Relaxed structures from a DFT study of Te on Ge's site in Ge (Fd-3m)

They can include metastable forms and reference structures, such as a clean host or a free molecule. Learned potentials proposed many of the starting structures, and made any amorphous part.

A periodic cell (Ge255Te, charge +2), relaxed in HSE06:
256
Lattice="-11.372 11.372 11.372 11.372 -11.372 11.372 11.372 11.372 -11.372" pbc="T T T"
Ge 9.803 12.647 -9.803
Ge 11.409 11.328 -8.485
Ge 8.485 14.252 -8.485
Ge 9.936 9.929 -7.086
Ge 7.086 12.78 -7.086
Ge 8.532 5.685 -5.687
Ge 14.214 5.683 -5.685
Ge 5.688 8.531 -5.688
Ge 11.377 8.518 -5.675
Ge 8.528 11.371 -5.675
Ge 5.675 14.221 -5.675
Ge 12.791 4.265 -4.265
Ge 4.267 7.11 -4.267
Ge 9.949 7.102 -4.259
Ge 15.63 7.111 -4.268
Ge 7.104 9.947 -4.258
Ge 12.791 9.949 -4.258
Ge 4.259 12.792 -4.259
Ge 9.947 12.79 -4.252
Ge 7.105 15.635 -4.258
Ge 4.268 18.474 -4.268
Ge 5.698 5.695 -2.852
Ge 2.852 8.542 -2.852
Ge 8.535 2.845 -2.845
Ge 11.373 5.684 -2.841
Ge 17.046 5.687 -2.844
Ge 8.532 8.53 -2.842
Ge 5.687 11.376 -2.842
Ge 2.841 14.216 -2.841
Ge 2.844 19.89 -2.844
Ge 12.791 1.422 -1.421
Ge 18.448 1.422 -1.421
Ge 4.295 4.265 -1.421
Ge 9.953 4.264 -1.421
Ge 15.624 4.268 -1.425
Ge 1.421 7.138 -1.421
Ge 7.114 7.11 -1.419
Ge 12.791 7.108 -1.421
Ge 4.266 9.957 -1.419
Ge 9.95 9.95 -1.419
Ge 1.421 12.796 -1.421
Ge 7.107 12.794 -1.419
Ge 4.265 15.634 -1.421
Ge 1.425 18.467 -1.425
Ge 8.535 -0.002 0.001
Te 0 2.843 0
Ge 5.71 2.843 0
Ge 11.372 2.843 0
Ge 17.034 2.843 0
Ge 2.887 5.73 -0.037
Ge 8.535 5.688 -0.001
Ge 14.209 5.688 0.001
Ge 5.697 8.54 -0.006
Ge 11.372 8.529 0
Ge 0 8.553 0
Ge 2.845 11.378 -0.001
Ge 8.531 11.374 -0.001
Ge 0 14.215 0
Ge 5.686 14.215 0
Ge 2.845 17.052 0.001
Ge 0 19.877 0
Ge 12.791 -1.422 1.422
Ge 4.295 1.422 1.421
Ge 9.953 1.422 1.421
Ge 15.624 1.418 1.425
Ge 7.12 4.268 1.425
Ge 12.791 4.264 1.421
Ge 18.449 4.264 1.421
Ge -1.421 7.138 1.421
Ge 4.286 7.129 1.436
Ge 9.953 7.108 1.422
Ge 15.63 7.11 1.42
Ge 1.425 9.963 1.425
Ge 7.113 9.956 1.423
Ge -1.421 12.796 1.421
Ge 4.265 12.796 1.422
Ge 1.421 15.634 1.421
Ge -1.425 18.467 1.425
Ge 4.266 18.473 1.42
Ge 1.421 21.292 1.421
Ge 1.568 4.412 1.569
Ge 8.532 -2.844 2.842
Ge 11.373 0.002 2.841
Ge 17.046 -0.001 2.844
Ge 8.535 2.842 2.845
Ge 14.209 2.845 2.845
Ge 5.697 5.687 2.844
Ge 11.371 5.684 2.841
Ge 2.844 8.541 2.844
Ge 8.53 8.528 2.84
Ge 14.211 8.53 2.842
Ge -0.001 11.378 2.845
Ge 5.685 11.373 2.84
Ge 11.37 11.37 2.837
Ge -2.841 14.216 2.841
Ge 2.841 14.214 2.841
Ge 8.527 14.214 2.837
Ge 0.001 17.052 2.845
Ge 5.687 17.055 2.842
Ge -2.844 19.89 2.844
Ge 5.698 -0.009 2.852
Ge 2.887 2.806 2.887
Ge -0.037 5.73 2.887
Ge 17.045 5.695 2.852
Ge -2.852 8.542 2.852
Ge 2.852 19.889 2.852
Ge 4.267 -1.424 4.267
Ge 9.949 -1.416 4.259
Ge 15.63 -1.425 4.268
Ge 1.421 1.422 4.295
Ge 7.114 1.424 4.266
Ge 12.791 1.422 4.265
Ge -1.422 4.264 4.295
Ge 4.286 4.279 4.286
Ge 9.953 4.265 4.265
Ge 15.63 4.263 4.267
Ge -4.267 7.11 4.267
Ge 1.435 7.129 4.286
Ge 7.113 7.111 4.268
Ge 12.795 7.102 4.259
Ge 9.952 9.949 4.258
Ge -1.42 9.957 4.266
Ge 4.268 9.957 4.268
Ge -4.259 12.792 4.259
Ge 1.421 12.796 4.265
Ge 7.105 12.796 4.258
Ge -1.422 15.634 4.265
Ge 4.259 15.638 4.259
Ge -4.268 18.474 4.268
Ge 1.419 18.473 4.266
Ge 5.688 -2.845 5.688
Ge 11.377 -2.832 5.675
Ge 2.852 -0.009 5.699
Ge 8.532 0.001 5.687
Ge 14.214 0.004 5.685
Ge 0 2.843 5.71
Ge 5.697 2.838 5.697
Ge 11.372 2.843 5.686
Ge -2.852 5.695 5.699
Ge 2.844 5.687 5.697
Ge 8.53 5.683 5.685
Ge 14.211 5.685 5.687
Ge -5.688 8.531 5.688
Ge -0.006 8.54 5.697
Ge 5.684 8.527 5.684
Ge 11.366 8.518 5.675
Ge -2.842 11.376 5.687
Ge 2.839 11.373 5.685
Ge 8.52 11.363 5.674
Ge -5.675 14.221 5.675
Ge 0 14.215 5.686
Ge 5.675 14.21 5.675
Ge 9.936 -4.243 7.086
Ge 7.104 -1.415 7.104
Ge 12.791 -1.415 7.106
Ge 4.266 1.424 7.114
Ge 9.95 1.424 7.107
Ge 1.425 4.268 7.12
Ge 7.113 4.266 7.113
Ge 12.793 4.262 7.107
Ge -1.42 7.11 7.114
Ge 4.268 7.111 7.114
Ge 9.952 7.101 7.106
Ge -4.259 9.947 7.104
Ge 7.105 9.948 7.105
Ge 12.807 9.929 7.086
Ge 1.423 9.956 7.113
Ge -7.086 12.78 7.086
Ge -1.419 12.794 7.107
Ge 4.258 12.796 7.106
Ge -4.258 15.635 7.106
Ge 7.086 15.651 7.086
Ge 11.409 -5.642 8.485
Ge 2.842 -2.844 8.532
Ge 8.527 -2.831 8.528
Ge 0.001 -0.002 8.535
Ge 5.687 0.001 8.532
Ge 11.373 0.006 8.527
Ge -2.845 2.845 8.535
Ge 2.845 2.842 8.535
Ge 8.531 2.842 8.531
Ge -5.687 5.685 8.532
Ge -0.002 5.688 8.535
Ge 5.685 5.683 8.53
Ge 11.37 5.68 8.527
Ge -2.842 8.53 8.532
Ge 2.839 8.528 8.53
Ge 8.52 8.517 8.52
Ge 11.335 11.328 8.485
Ge -5.675 11.371 8.528
Ge -0.001 11.374 8.531
Ge 5.673 11.363 8.52
Ge 2.837 14.214 8.527
Ge 8.485 14.178 8.485
Ge -8.485 14.252 8.485
Ge 9.803 -6.96 9.804
Ge -9.804 12.647 9.804
Ge 7.086 -4.243 9.937
Ge 4.259 -1.416 9.949
Ge 9.947 -1.409 9.947
Ge -4.259 7.102 9.949
Ge -7.086 9.929 9.936
Ge -4.252 12.79 9.947
Ge 1.421 1.422 9.953
Ge 7.107 1.424 9.951
Ge -1.421 4.264 9.953
Ge 4.265 4.265 9.953
Ge 9.951 4.262 9.951
Ge 1.421 7.108 9.953
Ge 7.105 7.101 9.953
Ge -1.419 9.95 9.951
Ge 4.258 9.949 9.953
Ge 9.95 9.92 9.951
Ge 8.485 11.328 11.335
Ge 8.485 -5.642 11.409
Ge 5.675 -2.832 11.378
Ge 2.841 0.002 11.373
Ge 8.527 0.006 11.373
Ge 0 2.843 11.372
Ge 5.686 2.843 11.372
Ge -2.841 5.684 11.373
Ge 2.841 5.684 11.371
Ge 8.527 5.68 11.371
Ge -5.675 8.518 11.378
Ge 0 8.529 11.372
Ge 5.675 8.518 11.366
Ge -8.485 11.328 11.409
Ge 2.837 11.37 11.371
Ge 1.421 -1.422 12.791
Ge 7.105 -1.415 12.792
Ge -1.421 1.422 12.791
Ge 4.265 1.422 12.791
Ge -4.265 4.265 12.791
Ge 1.421 4.264 12.791
Ge 7.107 4.262 12.793
Ge -1.422 7.108 12.791
Ge 4.259 7.102 12.795
Ge -4.258 9.949 12.792
Ge 7.086 9.929 12.808
Ge 5.685 0.004 14.214
Ge 2.845 2.845 14.209
Ge 0.001 5.688 14.209
Ge 5.687 5.685 14.212
Ge 2.842 8.53 14.212
Ge 4.268 -1.425 15.631
Ge 1.425 1.418 15.624
Ge -1.425 4.268 15.624
Ge 4.266 4.263 15.63
Ge -4.268 7.111 15.631
Ge 1.419 7.11 15.63
Ge 2.844 -0.001 17.047
Ge 0 2.843 17.035
Ge -2.844 5.687 17.047
Ge 2.852 5.695 17.046
Ge -1.422 1.422 18.449
Ge 1.421 4.265 18.449

A periodic cell (Ge255Te, charge +2), relaxed in r2SCAN:
256
Lattice="-11.352 11.352 11.352 11.352 -11.352 11.352 11.352 11.352 -11.352" pbc="T T T"
Ge 9.782 12.62 -9.782
Ge 11.387 11.307 -8.469
Ge 8.469 14.225 -8.469
Ge 9.918 9.91 -7.072
Ge 7.072 12.756 -7.072
Ge 8.517 5.675 -5.677
Ge 5.677 8.516 -5.678
Ge 11.357 8.502 -5.664
Ge 8.512 11.35 -5.664
Ge 5.664 14.195 -5.664
Ge 12.768 4.257 -4.257
Ge 4.259 7.097 -4.259
Ge 9.931 7.089 -4.251
Ge 15.602 7.098 -4.26
Ge 7.091 9.929 -4.25
Ge 12.769 9.931 -4.25
Ge 4.251 12.769 -4.251
Ge 7.093 15.607 -4.25
Ge 4.26 18.441 -4.26
Ge 9.929 12.767 -4.244
Ge 8.52 2.839 -2.84
Ge 5.688 5.685 -2.847
Ge 11.353 5.674 -2.836
Ge 17.015 5.677 -2.839
Ge 2.847 8.526 -2.847
Ge 8.517 8.515 -2.837
Ge 14.189 8.513 -2.834
Ge 5.676 11.355 -2.837
Ge 2.835 14.191 -2.836
Ge 5.675 17.027 -2.834
Ge 2.839 19.854 -2.839
Ge 12.768 1.419 -1.418
Ge 18.416 1.419 -1.419
Ge 4.287 4.257 -1.419
Ge 9.935 4.256 -1.418
Ge 15.596 4.26 -1.422
Ge 1.418 7.125 -1.419
Ge 7.101 7.097 -1.417
Ge 12.768 7.095 -1.419
Ge 4.258 9.939 -1.417
Ge 9.932 9.932 -1.416
Ge 1.418 12.773 -1.418
Ge 7.094 12.771 -1.416
Ge 4.257 15.606 -1.419
Ge 1.422 18.434 -1.422
Ge 8.52 -0.002 0.002
Te -0.001 2.838 0
Ge 5.699 2.838 0
Ge 11.351 2.838 0
Ge 17.004 2.838 0
Ge 2.882 5.72 -0.035
Ge 8.52 5.678 -0.001
Ge 14.183 5.678 0.002
Ge -0.001 8.537 0
Ge 5.687 8.525 -0.005
Ge 11.351 8.514 0
Ge 2.839 11.358 -0.001
Ge 8.516 11.354 -0.001
Ge -0.001 14.19 0
Ge 5.675 14.19 0
Ge 2.839 17.022 0.002
Ge -0.001 19.842 0
Ge 12.768 -1.42 1.419
Ge 4.287 1.419 1.419
Ge 9.935 1.42 1.419
Ge 15.596 1.415 1.423
Ge 7.107 4.261 1.423
Ge 12.768 4.256 1.419
Ge 18.416 4.257 1.419
Ge -1.419 7.125 1.419
Ge 4.279 7.117 1.434
Ge 9.935 7.095 1.419
Ge 15.602 7.097 1.417
Ge 1.422 9.945 1.423
Ge 7.1 9.938 1.421
Ge -1.419 12.773 1.418
Ge 4.257 12.773 1.419
Ge 1.418 15.606 1.419
Ge -1.423 18.434 1.423
Ge 4.258 18.44 1.417
Ge 1.418 21.254 1.419
Ge 1.569 4.407 1.57
Ge 8.517 -2.839 2.837
Ge 5.688 -0.009 2.847
Ge 11.353 0.002 2.836
Ge 17.016 -0.002 2.84
Ge 8.519 2.836 2.84
Ge 14.183 2.839 2.84
Ge 5.687 5.677 2.84
Ge 11.35 5.674 2.836
Ge 17.015 5.685 2.847
Ge -2.848 8.526 2.847
Ge 2.839 8.526 2.84
Ge 8.514 8.513 2.835
Ge 14.186 8.515 2.837
Ge 11.35 11.35 2.832
Ge -0.002 11.358 2.84
Ge 5.675 11.353 2.835
Ge -2.836 14.191 2.836
Ge 2.835 14.188 2.836
Ge 8.512 14.188 2.832
Ge 0.001 17.022 2.84
Ge 5.676 17.024 2.837
Ge -2.84 19.854 2.84
Ge 2.847 19.853 2.847
Ge 2.882 2.802 2.883
Ge -0.036 5.72 2.883
Ge 4.259 -1.421 4.259
Ge 9.931 -1.414 4.252
Ge 15.602 -1.423 4.261
Ge 1.418 1.419 4.288
Ge 7.101 1.421 4.259
Ge 12.768 1.419 4.258
Ge -1.419 4.257 4.288
Ge 4.279 4.271 4.28
Ge 9.935 4.257 4.258
Ge 15.602 4.255 4.259
Ge -4.26 7.097 4.259
Ge 1.433 7.117 4.28
Ge 7.101 7.098 4.261
Ge 12.772 7.089 4.252
Ge -1.418 9.939 4.259
Ge 4.26 9.939 4.261
Ge 9.934 9.931 4.251
Ge -4.252 12.769 4.252
Ge 1.418 12.773 4.258
Ge 7.093 12.773 4.251
Ge -1.42 15.606 4.258
Ge 4.251 15.611 4.252
Ge -4.261 18.44 4.261
Ge 1.417 18.44 4.259
Ge 5.677 -2.84 5.678
Ge 11.357 -2.826 5.665
Ge 2.847 -0.009 5.689
Ge 8.517 0.001 5.677
Ge 14.189 0.003 5.675
Ge -0.001 2.838 5.7
Ge 5.687 2.832 5.688
Ge 11.351 2.838 5.676
Ge -2.848 5.685 5.689
Ge 2.839 5.677 5.688
Ge 8.514 5.672 5.675
Ge 14.186 5.675 5.677
Ge -5.678 8.516 5.678
Ge -0.006 8.525 5.688
Ge 5.674 8.512 5.674
Ge 11.346 8.502 5.665
Ge 8.504 11.343 5.664
Ge -2.838 11.355 5.677
Ge 2.834 11.353 5.675
Ge -5.665 14.195 5.665
Ge -0.001 14.19 5.676
Ge 5.664 14.184 5.665
Ge 2.837 17.024 5.677
Ge 9.918 -4.234 7.073
Ge 7.091 -1.413 7.092
Ge 12.769 -1.413 7.093
Ge 4.258 1.421 7.101
Ge 9.932 1.421 7.095
Ge 1.422 4.26 7.108
Ge 7.1 4.259 7.101
Ge 12.77 4.254 7.095
Ge -1.418 7.097 7.101
Ge 4.26 7.098 7.101
Ge 9.934 7.089 7.093
Ge -4.251 9.929 7.092
Ge 1.42 9.938 7.101
Ge 7.092 9.931 7.093
Ge 12.785 9.91 7.073
Ge -7.073 12.757 7.073
Ge -1.417 12.771 7.095
Ge 4.25 12.773 7.093
Ge -4.251 15.607 7.093
Ge 7.072 15.623 7.073
Ge 11.387 -5.631 8.469
Ge 8.512 -2.826 8.513
Ge 0.001 -0.002 8.52
Ge 5.676 0.001 8.518
Ge 11.353 0.006 8.512
Ge -2.84 2.839 8.52
Ge 2.839 2.836 8.52
Ge 8.516 2.836 8.516
Ge -0.002 5.678 8.52
Ge 5.675 5.672 8.515
Ge 11.35 5.67 8.512
Ge -2.838 8.515 8.518
Ge 2.834 8.513 8.515
Ge 8.504 8.501 8.505
Ge 5.663 11.343 8.505
Ge 11.316 11.307 8.47
Ge -5.665 11.35 8.513
Ge -0.002 11.354 8.516
Ge -8.47 14.225 8.47
Ge 2.831 14.188 8.512
Ge 8.469 14.154 8.47
Ge 9.782 -6.944 9.782
Ge -9.783 12.62 9.783
Ge 7.072 -4.235 9.919
Ge 4.251 -1.414 9.931
Ge 9.929 -1.407 9.929
Ge 1.418 1.42 9.936
Ge 7.094 1.421 9.933
Ge -1.419 4.256 9.936
Ge 4.257 4.257 9.936
Ge 9.933 4.254 9.934
Ge -4.252 7.089 9.931
Ge 1.418 7.095 9.936
Ge 7.093 7.088 9.935
Ge -7.073 9.91 9.919
Ge -1.417 9.932 9.933
Ge 4.25 9.931 9.935
Ge 9.933 9.902 9.933
Ge -4.245 12.767 9.93
Ge 5.664 8.502 11.346
Ge 8.469 11.307 11.317
Ge 8.469 -5.631 11.388
Ge 5.664 -2.827 11.358
Ge 2.835 0.002 11.354
Ge 8.512 0.006 11.354
Ge -0.001 2.838 11.352
Ge 5.675 2.838 11.352
Ge -2.836 5.674 11.354
Ge 2.835 5.674 11.351
Ge 8.512 5.67 11.351
Ge -5.665 8.502 11.358
Ge -0.001 8.514 11.352
Ge -8.47 11.307 11.388
Ge 2.831 11.35 11.351
Ge 1.418 -1.42 12.769
Ge 7.093 -1.413 12.769
Ge -1.419 1.42 12.769
Ge 4.257 1.419 12.769
Ge -4.258 4.257 12.769
Ge 1.418 4.256 12.769
Ge 7.094 4.254 12.771
Ge -1.419 7.095 12.769
Ge 4.251 7.089 12.773
Ge -4.251 9.931 12.769
Ge 7.072 9.91 12.786
Ge 5.675 0.003 14.189
Ge 2.839 2.839 14.184
Ge 0.001 5.678 14.184
Ge 5.676 5.675 14.187
Ge 2.837 8.515 14.187
Ge 4.26 -1.423 15.603
Ge 1.422 1.415 15.597
Ge -1.423 4.261 15.597
Ge 4.258 4.255 15.603
Ge -4.261 7.098 15.603
Ge 1.417 7.097 15.603
Ge 2.839 -0.002 17.016
Ge -0.001 2.838 17.005
Ge -2.84 5.677 17.016
Ge 2.847 5.685 17.016
Ge -1.419 1.419 18.417
Ge 1.418 4.257 18.417
